rutile GeO2, migration of the Ga interstitial, path: the lowest for long-range travel along one line, charge +3 / PBEsol (remark: not checked against measurements) / migration barrier: 0.36 eV
diffusion of the As interstitial or interstitialcy in bulk diamond-cubic Si, charge state 0 / HSE06 (remark: not checked against measurements) / migration barrier: 0.18 eV
the Al vacancy on fcc Al(311), in a larger cell of 132 sites, ideal cut / PBEsol (remark: the same calculation in r2SCAN missed its lab check on pure metals' adatoms) / migration barrier (along [0-11]): 0.48 eV / migration barrier (across [0-11]): 0.76 eV
CuAl (C2/m), interstitial Al, cell with β = 125° / RPBE (remark: the same calculation in r2SCAN missed its lab check on diffusion in compounds; its lowest form is Al on Cu's site plus Cu interstitial) / migration barrier (along b): 0.72 eV / activation energy of diffusion, formation plus migration (along b, stoichiometric crystal at 300 °C): 1.54 eV / migration barrier counted from the lowest metastable state on its path (along b): 0.20 eV / migration barrier (along c): 1.01 eV / activation energy of diffusion, formation plus migration (along c, stoichiometric crystal at 300 °C): 1.83 eV / migration barrier counted from the lowest metastable state on its path (along c): 0.49 eV